Calculated properties

When Ca2CoCuO4 in Cmmm is calculated with PBEsol, the volume is 12 Å³ per atom.
We ran rev-vdW-DF2 on a sheet of SnGeS3 in P21/c (2 layers) and found that its ionization potential is 5.7 eV.